F trapped at a vacancy of Ta in TiTaN2 (I41/amd) (F next to 6 N and 2 Ta and 1 Ti, one Ti atom moved from its own site to a site of Ta) was studied in r2SCAN (remark: not checked against measurements; the real crystal is probably full of vacancies, unlike this ideal one; the lone vacancy reconstructs, with one Ti atom moved from its own site to a site of Ta), where its vacancy trapping energy of interstitial fluorine neglecting zero-point energy (positive when trapping is favorable) equals 1.50 eV and its vacancy trapping energy of interstitial fluorine with zero-point correction (positive when trapping is favorable) equals 1.50 eV.
Within PBEsol on rescaled r²SCAN geometries, F trapped at a vacancy of Si in WSi2 (I4/mmm) (F next to 1 W and 4 Si) (remark: not checked against measurements) is found to have a vacancy trapping energy of interstitial fluorine neglecting zero-point energy (positive when trapping is favorable) of 4.30 eV and a trapping energy of interstitial fluorine at the vacancy (positive if trapping is favourable, including r2SCAN zero-point energy) of 4.33 eV.